DFT results

Compound & Space group & Theory & Result \\
\hline
Rb$_2$NaPbBr$_5$ & #36 & r2SCAN+rVV10 & number of electrons in occupied 4p states per Rb atom 6.0; rubidium 4p band centre (filled states only, valence band top at zero) -9.16 eV; number of electrons in occupied 6s states per Pb atom 2.0; lead 6s band centre (filled states only, valence band top at zero) -6.28 eV; number of electrons in occupied 6p states per Pb atom 1.4; number of electrons in occupied 4p states per Br atom 5.6 \\
Y12Co5Ga & Immm & r²SCAN & number of electrons in occupied 4p states per Ga atom 2.7; band center ε_4p − E$_F$ of occupied Ga states -1.39 eV \\
WPt$_{12}$Sn$_3$ & #123 & r²SCAN & number of electrons in occupied 5d states per W atom 4.7; band center ε_5d − E$_F$ of occupied W states -4.12 eV; number of electrons in occupied 5d states per Pt atom 9.0; band center ε_5d − E$_F$ of occupied Pt states -3.91 eV; number of electrons in occupied 5s states per Sn atom 1.4; band center ε_5s − E$_F$ of occupied Sn states -8.71 eV \\
C$_{15}$H$_9$ClO & #4 & r2SCAN+rVV10 & number of electrons in occupied 3p states per Cl atom 5.1; chlorine 3p band centre (filled states only, valence band top at zero) -3.74 eV \\
C6H8BaO10S2 & P-1 & r2SCAN+rVV10 & number of electrons in occupied 2p states per O atom 4.9; oxygen 2p band centre (filled states only, valence band top at zero) -4.28 eV; number of electrons in occupied 3p states per S atom 1.4; sulfur 3p band centre (filled states only, valence band top at zero) -7.26 eV \\
BaMgAlGe2 & I-4m2 & r²SCAN & number of electrons in occupied 5p states per Ba atom 6.0; band center ε_5p − E$_F$ of occupied Ba states -13.66 eV; number of electrons in occupied 3p states per Al atom 2.3; band center ε_3p − E$_F$ of occupied Al states -3.89 eV; number of electrons in occupied 4s states per Ge atom 1.6; band center ε_4s − E$_F$ of occupied Ge states -8.14 eV \\
Sr2Pt4InBi3 & P-4m2 & r2SCAN+rVV10 & number of electrons in occupied 5d states per Pt atom 9.2; band center ε_5d − E$_F$ of occupied Pt states -3.23 eV; number of electrons in occupied 5s states per In atom 1.4; band center ε_5s − E$_F$ of occupied In states -5.83 eV; number of electrons in occupied 5p states per In atom 2.2; band center ε_5p − E$_F$ of occupied In states -3.05 eV \\
Zn2In3Ga9 & Immm & r²SCAN & number of electrons in occupied 3d states per Zn atom 9.9; band center ε_3d − E$_F$ of occupied Zn states -7.86 eV; number of electrons in occupied 5s states per In atom 1.3; band center ε_5s − E$_F$ of occupied In states -4.18 eV; number of electrons in occupied 5p states per In atom 1.5; band center ε_5p − E$_F$ of occupied In states -4.35 eV \\
Na$_3$NpO$_4$(OH)$_2$ & #43 & r²SCAN & number of electrons in occupied 6d states per Np atom 1.8; neptunium 6d band centre (filled states only, valence band top at zero) -3.03 eV; number of electrons in occupied 5f states per Np atom 3.6; neptunium 5f band centre (filled states only, valence band top at zero) -1.69 eV; number of electrons in occupied 2p states per O atom 4.7; oxygen 2p band centre (filled states only, valence band top at zero) -1.88 eV \\
Tl$_2$BaTe$_2$ & #166 & r2SCAN+rVV10 & number of electrons in occupied 6s states per Tl atom 1.7; thallium 6s band centre (filled states only, valence band top at zero) -5.19 eV; number of electrons in occupied 6p states per Tl atom 1.3; number of electrons in occupied 5p states per Ba atom 6.0; barium 5p band centre (filled states only, valence band top at zero) -13.33 eV; number of electrons in occupied 5s states per Te atom 1.8 \\
ζ′-Ag$_2$Ga & - & r²SCAN & number of electrons in occupied 4d states per Ag atom 9.8; band center ε_4d − E$_F$ of occupied Ag states -5.37 eV; number of electrons in occupied 4s states per Ga atom 1.4; band center ε_4s − E$_F$ of occupied Ga states -6.66 eV; number of electrons in occupied 4p states per Ga atom 2.5; band center ε_4p − E$_F$ of occupied Ga states -3.70 eV \\
CaPt3Al6 & P21/m & r²SCAN & number of electrons in occupied 5d states per Pt atom 9.0; band center ε_5d − E$_F$ of occupied Pt states -4.35 eV; number of electrons in occupied 3p states per Al atom 2.2; band center ε_3p − E$_F$ of occupied Al states -3.81 eV \\
Cr2Se3 & P-31c & r²SCAN & number of electrons in occupied 3d states per Cr atom 4.7; band center ε_3d − E$_F$ of occupied Cr states -2.39 eV; number of electrons in occupied 4p states per Se atom 4.6; band center ε_4p − E$_F$ of occupied Se states -3.12 eV \\
BaBi$_4$O$_6$Br$_2$ & #139 & r2SCAN+rVV10 & number of electrons in occupied 2p states per O atom 5.0; band center ε_2p − E$_F$ of occupied O states -3.04 eV; number of electrons in occupied 4p states per Br atom 5.4; band center ε_4p − E$_F$ of occupied Br states -3.97 eV \\
RbLiMoCl$_6$ & #5 & r2SCAN+U+rVV10 & number of electrons in occupied 4p states per Rb atom 6.0; rubidium 4p band centre (filled states only, valence band top at zero) -9.10 eV; number of electrons in occupied 4d states per Mo atom 4.4; number of electrons in occupied 3p states per Cl atom 5.5; chlorine 3p band centre (filled states only, valence band top at zero) -2.04 eV \\
TlY$_2$CuTe$_4$ & #63 & r2SCAN+rVV10 & number of electrons in occupied 6s states per Tl atom 1.9; thallium 6s band centre (filled states only, valence band top at zero) -4.92 eV; number of electrons in occupied 6p states per Tl atom 1.0; number of electrons in occupied 4d states per Y atom 1.9; number of electrons in occupied 3d states per Cu atom 9.8; copper 3d band centre (filled states only, valence band top at zero) -2.20 eV \\
Ag$_6$Au$_5$Sb & #12 & r²SCAN & number of electrons in occupied 5p states per Sb atom 3.6; band center ε_5p − E$_F$ of occupied Sb states -4.22 eV \\
RbPu$_2$F$_8$ & #12 & r2SCAN+U & number of electrons in occupied 4p states per Rb atom 6.0; band center ε_4p − E$_F$ of occupied Rb states -10.01 eV; number of electrons in occupied 6d states per Pu atom 1.0; band center ε_6d − E$_F$ of occupied Pu states -6.12 eV; number of electrons in occupied 5f states per Pu atom 4.8; band center ε_5f − E$_F$ of occupied Pu states -2.27 eV \\
Ba$_8$RhAu$_2$In & #10 & r²SCAN & number of electrons in occupied 5p states per Ba atom 6.0; band center ε_5p − E$_F$ of occupied Ba states -14.46 eV; number of electrons in occupied 4d states per Rh atom 9.1; band center ε_4d − E$_F$ of occupied Rh states -1.89 eV; number of electrons in occupied 5d states per Au atom 9.9; band center ε_5d − E$_F$ of occupied Au states -4.84 eV \\
Sr2Pd3ZnSb4 & P-4m2 & r²SCAN & number of electrons in occupied 4d states per Pd atom 9.4; band center ε_4d − E$_F$ of occupied Pd states -3.32 eV; number of electrons in occupied 3d states per Zn atom 10; band center ε_3d − E$_F$ of occupied Zn states -7.84 eV; number of electrons in occupied 5s states per Sb atom 1.7; band center ε_5s − E$_F$ of occupied Sb states -9.70 eV \\
Ca$_3$MnP$_3$ & #44 & r²SCAN & number of electrons in occupied 3d states per Mn atom 5.6; band center ε_3d − E$_F$ of occupied Mn states -3.12 eV; number of electrons in occupied 3p states per P atom 4.7; band center ε_3p − E$_F$ of occupied P states -2.01 eV \\
ScAg$_2$In & #194 & r²SCAN & number of electrons in occupied 3d states per Sc atom 1.8; band center ε_3d − E$_F$ of occupied Sc states -1.77 eV; number of electrons in occupied 4d states per Ag atom 9.7; band center ε_4d − E$_F$ of occupied Ag states -5.39 eV; number of electrons in occupied 5s states per In atom 1.3; band center ε_5s − E$_F$ of occupied In states -6.03 eV \\
SrMnN2 & Cmce & r²SCAN & number of electrons in occupied 3d states per Mn atom 5.2; manganese 3d band centre (filled states only, valence band top at zero) -3.72 eV; number of electrons in occupied 2p states per N atom 4.3; nitrogen 2p band centre (filled states only, valence band top at zero) -4.10 eV \\
Nb$_{14}$ZnSn & #123 & r²SCAN & number of electrons in occupied 5p states per Sn atom 2.8; band center ε_5p − E$_F$ of occupied Sn states -3.37 eV \\